1. amorphous In-Zn mixed oxide with a molar In-to-Zn ratio of 1:1, In atom (neighbours O at 2.10, 2.11, 2.13, 2.32 and 2.53 Å; nearest metal Zn at 3.10 Å; 2.11 Å from the defect) at an O vacancy (charge +1; the missing O was bonded to 1 In and 2 Zn; nearest metals Zn at 1.7 Å, Zn at 1.9 Å, In at 2.1 Å, Zn at 3.4 Å and Zn at 3.5 Å): LAK on r2SCAN geometries (remark: a learned potential made the glass; this form is never the stable one in HSE06) s-channel spin population in the atom's projector augmented-wave sphere 0.009 electrons, on-site p spin magnetisation within the PAW radius 0.021 electrons, on-site d spin population (PAW sphere) 0.008 electrons
2. N on O's site in amorphous In-Ga-Zn oxide (In:Ga:Zn = 3:2:1), at an O site originally bonded to Ga at 1.88 Å, Zn at 2.15 Å, In at 2.17 Å, Ga at 2.25 Å, Fermi level at the conduction band minimum, against ½N2 and ½O2: HISS (remark: a learned potential made the glass; not checked against measurements, and a related check on crystals missed; one site in one model) energy of formation for charge state +1 6.39 eV, energy of formation for charge state -1 3.13 eV
3. fluorinated alpha-Al2O3(0001), 15.3 F/nm², reaction Al* + F* + HI(g) → AlI* + HF(g) at a top Al atom (originally bonded to 3 O and 3 F), 1.37 nm² cell: HSE06-D3(BJ)//r2SCAN+rVV10 (remark: not checked against measurements) ligand-uptake reaction energy 1.54 eV
4. zinc blende Al0.67Sc0.33N with O on 6.25% of the anion sites and compensating vacancies on 2.08% of the cation sites, stress-free, one quasi-random Al31Sc16N45O3 cell: LDA (remark: not checked against measurements) a-axis length 4.493 angstrom
5. adsorbate-free cubic-phase TaN(100) with structural distortion, C atom (bonded to H and 2 C, and to Ta of the surface; C-C 1.37 to 1.49 Å, C-surface Ta 2.78 Å; one of 2 alike) of intact adsorbed pyridine, coverage 0.65 per nm²: PBEsol ΔSCF on r2SCAN+rVV10 geometries (remark: its lab check passed, but had no case like this; the thin slab distorts; the surface is metastable, as it has a lower form; the slab is probably too thin, so it may be 0.4 eV off) binding energy Eb of the carbon 1s level with respect to the Fermi energy after calibration to one experimental line 284.62 eV
6. reaction Ru(EtCp)2* → Ru(cyclo[C(CHCH3)CHCHCHCH])(EtCp)* + H* on Ru(0001) precovered with 7.5 NH per nm², 1.59 nm² cell: optB88-vdW//rev-vdW-DF2 (remark: the same calculation in rev-vdW-DF2 missed its lab check on clean surfaces' barriers) activation energy from the adsorbed reactant 1.36 eV
7. post-reaction complex of the gas-phase protolysis GaF3 + HI → GaF2I + HF, singlet: ωB97X-D3(BJ) Ga-F internuclear distance for the bond broken in going from reactants to products 2.17 angstrom, MBO(Ga–F) for the bond broken during the reaction 0.28, H-I internuclear distance for the bond broken in going from reactants to products 4.07 angstrom, MBO(H–I) for the bond broken during the reaction 0.00, d(Ga–I) for the bond formed by the reaction 2.42 angstrom, gallium-iodine bond order from Mayer analysis for the bond that the reaction forms 1.19
8. Sr-doped tetragonal (P42/nmc) Hf0.5Zr0.5O2 with Sr on 3.12% of cation sites and compensating vacancies on 1.56% of O sites, clamped to the polar phase's (111) plane at -1% biaxial strain, in its own lowest orientation, one quasi-random Zr16Hf15SrO63 cell: PBEsol (remark: not checked against measurements; the tetragonal cell is distorted, and is tetragonal only on average) shortest edge length of the pseudo-cubic unit cell 5.094 angstrom, intermediate pseudocubic lattice parameter 5.103 angstrom, longest pseudocubic lattice parameter 5.149 angstrom
9. glassy InGaZnO4, Zn atom (neighbours O at 1.88, 1.99 and 2.02 Å; nearest metal Ga at 2.84 Å; 1.96 Å from the defect) at an O vacancy (charge +1; the missing O was bonded to 1 Ga and 3 Zn; nearest metals Ga at 1.6 Å, Zn at 2.0 Å, Zn at 2.7 Å, Zn at 2.8 Å and Ga at 3.6 Å): HSE06 on r2SCAN geometries (remark: not checked against measurements; a learned potential made the glass; the isotropic part lacks core polarization; this form is never the stable one in HSE06) Fermi contact term a_iso for ⁶⁷Zn 46.4 MHz, ⁶⁷Zn hyperfine coupling Axx (smallest-magnitude principal value) 37.1 MHz, intermediate-magnitude principal value of the ⁶⁷Zn hyperfine tensor 40.9 MHz, ⁶⁷Zn HFC tensor principal value of greatest magnitude 61.1 MHz
10. aqueous [SnF2(H2O)], distorted trigonal pyramidal, singlet: B3LYP-D4/C-PCM with no outer waters max. harmonic vib. freq. 3796 cm-1
11. gas-phase reaction Zr(tBu)4 → Zr(tBu)3 + tBu: PBE0-D3(BJ) d(Zr-C) to the leaving ligand in the reactant 2.256 angstrom, total Wiberg-Mayer bond index to the leaving ligand 0.78, relaxed force constant of the breaking bond 156 N/m, net Bader charge on the leaving group in the reactant -0.53 e, electronic dissociation energy to frozen fragments 317 kJ mol⁻¹
12. AlMe3 adsorbed on bare monoclinic HfO2(-111), coverage 0.76 per nm², intact: ωB97M-V//r2SCAN+rVV10 (remark: not checked against measurements; counts from the monomer, though the vapour can be largely dimers) adsorption energy (negative if bound) -2.42 eV
13. (2×1)-reconstructed Si(100) surface with each dimer atom capped by a single F, etch step (*Si)SiF3 + H2O(g) → *SiH + SiF3(OH)(g) (H2O breaking the last Si-Si back bond; once the site has reacted with 2 F2), 1.18 nm² cell: r2SCAN+rVV10 (remark: the saddle covers only a later part of the step) ZPE correction to the activation energy from the adsorbed state -0.01 eV, ZPE correction to the transition-state energy relative to the separated reactants 0.07 eV
14. Al3Sc in Pm-3m, off-center P on Sc's site: r2SCAN + defect scattering theory (remark: not checked against measurements) residual resistivity per atomic percent in the dilute limit 15.9 μΩ cm per at.%
15. a single Al adatom on Al(111) under 3% of biaxial compression: transition-state theory on r2SCAN+rVV10 (remark: not checked against measurements; only a scale, as the barrier is under 3 kT) single-path hopping rate in the most favorable direction at 25 °C 1e+12 s⁻¹, single-path hopping rate in the most favorable direction at 100 °C 1.3e+12 s⁻¹, single-path hopping rate in the most favorable direction at 250 °C 1.6e+12 s⁻¹, single-path hopping rate in the most favorable direction at 400 °C 1.9e+12 s⁻¹
16. α-cristobalite SiO2(101) surface with 4.9 Cl atoms per nm², surface Cl atom (bonded to Si; level with the surface's top heavy atom; one of 4 alike): HSE06 ΔSCF on r2SCAN+rVV10 geometries (remark: its lab check passed, but had no case like this) Cl 2p3/2 BE (vs. E_vac, one-point calibration to experiment) 205.95 eV
17. host O atom near the interface of a-HfO2 on a-In3GaZn2O8, 2.5 Å into the amorphous In3GaZn2O8 from interface 1, total charge +1, reaction: O-H → H on another O, sought towards the channel's middle: HISS + transition-state theory with a kT/h prefactor (remark: one path at one site in one model; not checked against measurements) common logarithm of the forward rate coefficient in s⁻¹, with zero-point correction, at 125 °C 10.5, common logarithm of the forward rate coefficient in s⁻¹, with zero-point correction, at 400 °C 11.7, log10 of the backward rate constant in s⁻¹, including ZPE correction, at 125 °C 3.5, log10 of the backward rate constant in s⁻¹, including ZPE correction, at 400 °C 7.5
18. surface reaction *HCl → *Cl + *H on the Mo(110) surface already carrying 5.3 chlorine atoms per nm², 1.12 nm² cell: rev-vdW-DF2 (remark: this method missed its lab check on clean surfaces' barriers; the layer rearranges into a higher form than its reference, and a lower one may exist; the saddle is mainly another motion than the bond's breaking) activation energy of the reverse reaction from the separately adsorbed products 2.09 eV
19. CH2* dissociation to CH* + H* on the CoSi(100) surface exposing both Co and Si: harmonic transition-state theory on RPBE//rev-vdW-DF2 log10(k1/s⁻¹), forward step, T = 200 °C 5.8, log10(k1/s⁻¹), forward step, T = 300 °C 7.1, log10(k1/s⁻¹), forward step, T = 400 °C 8.0, log10 of the reverse rate constant in s⁻¹ at 300 °C, per site at unit coverages 9.8
20. extra Si atom adsorbed on the terminating Si/Ta layer of CuAl2-type Ta2Si(101), ideal cut, lowest-energy termination: RPBE (remark: the same calculation in r2SCAN missed its lab check on pure metals' adatoms; this ideal face wouldn't be stable in equilibrium; the path runs obliquely to this direction) hopping barrier along [-1-11] 2.05 eV, hopping barrier across [-1-11] 2.05 eV
21. 2H-WS2:Nb (P63/mmc, [Nb] = 5.7×10²⁰ cm⁻³, 3.12% of W sites), bulk layered crystal, periodic array of neutral dopants, at the undoped r2SCAN+rVV10 lattice, no spin-orbit coupling: r2SCAN on r2SCAN+rVV10 geometries (remark: the same calculation in HSE06 missed its lab check) optical m* for p-type carriers 0.781 m₀, bare plasma energy 1.01 eV
22. CH3NH2(ads) on Cu(111): RPBE//rev-vdW-DF2 (remark: the same calculation in rev-vdW-DF2 missed its lab check) adsorption energy E_ads (negative = bound) -0.20 eV, formation energy relative to CH4(g), NH3(g) and H2(g) 0.96 eV
23. Ti-substituted ZnO (P63mc, Zn-site dopant fraction 2.08%, dopant density 8.8×10²⁰ cm⁻³), periodic array of neutral dopants, at the undoped r2SCAN lattice, no spin-orbit coupling: TASK on r2SCAN geometries (remark: not checked against measurements) mag. moment/dopant 0.26 μB, local spin moment m_Ti 0.26 μB, magnetic moment on the atoms neighboring Ti -0.04 μB
24. HfCl4 adsorbed on H-terminated diamond(111) (one H per surface C), coverage 1.14 per nm², intact: CCSD(T)-corrected RPA+rSE//r2SCAN+rVV10 (remark: not checked against measurements; the cluster correction is less sure than usual) adsorption energy (negative if bound) -0.37 eV